{"formula": "amorphous In-Ga-Zn oxide (In:Ga:Zn = 3:2:1)", "case": "Ga atom (bonded to 5 O; 2.44 Å from the defect) at interstitial H (charge -1; as a hydroxyl; nearest metals Ga at 2.4 Å, In at 2.8 Å, Zn at 2.9 Å, Zn at 3.0 Å and Ga at 3.6 Å)", "xc": "r²SCAN", "remark": "such values missed their lab check; a learned potential made the glass; it may ionize in a larger cell; metals trap two of the electrons, and in HSE06 such forms are almost never as stable as charge +1; includes a lasting rearrangement of the glass", "quadrupole coupling C_Q of ⁷¹Ga [MHz]": 18.3, "field-gradient asymmetry η": 0.46}
{"formula": "glassy Ga2O3", "case": "Ga atom (bonded to 4 O at 1.78 to 1.89 Å), quenched, defect-free, sample ID 5", "xc": "HSE06 on r2SCAN geometries", "remark": "such values missed their lab check; a learned potential made the glass", "quadrupole coupling C_Q of ⁷¹Ga [MHz]": -23.0}